Simulation summary

- ZrSnSb [P4/nmm, tetragonal]: r²SCAN plasma energy 4.44 eV, RMS Fermi velocity 7.19 ×10⁵ m/s, resistivity–mean free path product (ρλ) 19.1 ×10⁻¹⁶ Ω m², lowest Drude plasma frequency 2.17 eV, maximum plasma frequency 5.22 eV, product of bulk resistivity and mean free path (ρ_0λ) along the optimal axis 14.1 ×10⁻¹⁶ Ω m²
- TlPbAsF6 [P3, trigonal]: r²SCAN+rVV10 shifted to the HSE06 gap direct optical absorption onset E_onset at 1 μm⁻¹ 4.79 eV, calculated E_onset − E_g 0.00 eV, direct optical absorption onset E_onset at 10 μm⁻¹ 4.85 eV, absorption coefficient at 589 nm from direct transitions 0.00 per μm, ideal PCE at 0.5 μm absorber thickness (direct transitions only) 0.0 %
- KYO2 [R-3m, rhombohedral]: r²SCAN elastic tensor component C11 205 GPa, elastic tensor component C12 57.0 GPa, elastic tensor component C13 36.3 GPa, elastic tensor component C33 147 GPa, elastic tensor component C44 37.0 GPa, elastic tensor component C14 4.4 GPa
- Fr2TcF6 [P-3m1]: r²SCAN paramagnetic Curie–Weiss temperature -2.0 K
- CdBeSe2 [Pmc21]: r²SCAN elastic shear modulus 27.4 GPa, E-modulus 71.7 GPa, Poisson's coefficient ν 0.31, theoretical density 5.18 g/cm3, bulk modulus −V(∂P/∂V) 61.9 GPa, A^U 0.26
- Fe8Co2Si [C2/m, monoclinic]: r²SCAN bulk elastic modulus 181 GPa
- ZnGaAlTe4 [I-4]: r²SCAN+rVV10 dE_g/dP -81.5 meV/GPa, calculated band-gap deformation potential dE_g/d ln V 3.06 eV, bulk modulus −V(∂P/∂V) 37.6 GPa
- MgCd2As2 [P-3m1]: HSE06 calculated bandgap 0.47 eV
- LaSc4Ag5 [P4/mmm, tetragonal]: r²SCAN elastic tensor component C11 104 GPa, elastic tensor component C12 65.0 GPa, elastic tensor component C13 67.4 GPa, elastic tensor component C33 117 GPa, elastic tensor component C44 37.9 GPa, elastic tensor component C66 46.4 GPa
- LaCuIn [P-62m, hexagonal]: r²SCAN (remark: metallic, and in good metals electrons carry most of the heat) electronic heat conductivity λ_e at 300 K by the Wiedemann–Franz–Lorenz law 9.8 W/(m·K), Pugh's ratio B/G 2.15, longitudinal speed of sound 3.80 km/s, speed of sound (transverse waves) 2.03 km/s, average elastic wave velocity v_m 2.27 km/s, Debye temp. 236 K, theoretical minimum κ_L 0.53 W/(m·K)
- Sr3Ni4Cu4 [I-43m, cubic]: r²SCAN absorption cross section per unit volume of a small sphere in water from 400 to 700 nm 22 μm²/μm³, absorption cross section per unit volume of a small sphere in water from 700 to 1350 nm 4.6 μm²/μm³
- Y5Sb3F [P63/mcm, hexagonal]: r²SCAN shortest Y–F bond length 2.78 Å, shortest Y–Sb bond length 3.05 Å, closest Y–Y contact distance 3.14 Å